Calculated properties

one adsorbed Rh atom at a B-type step (triangular microfacet) of Rh(111) with an alternating Rh–Mn step edge was studied in transition-state theory on RPBE with PBEsol's prefactor (remark: the same calculation in r2SCAN+rVV10 missed its lab check on barriers; the adatom is metastable, as it's lower once it enters or rearranges the surface; the added element's arrangement is assumed), where its rate per path of hopping on the terrace (25 °C) equals 1.4e+09 s⁻¹, its rate per path of hopping on the terrace (100 °C) equals 6.3e+09 s⁻¹, its rate per path of hopping on the terrace (250 °C) equals 3.4e+10 s⁻¹ and its rate per path of hopping on the terrace (400 °C) equals 8.6e+10 s⁻¹.
Within transition-state theory on PBEsol with r2SCAN+rVV10's prefactor, a single Cu adatom at a close-packed step on Cu(100) with Sn in every other edge site (remark: the same calculation in r2SCAN+rVV10 missed its lab check on barriers; the adatom is metastable, as it's lower once it enters or rearranges the surface; the added element's arrangement is assumed) is found to have a rate per path of hopping on the terrace (25 °C) of 79 s⁻¹, a rate per path of hopping on the terrace (100 °C) of 11000 s⁻¹, a rate per path of hopping on the terrace (250 °C) of 3e+06 s⁻¹ and a rate per path of hopping on the terrace (400 °C) of 6.8e+07 s⁻¹.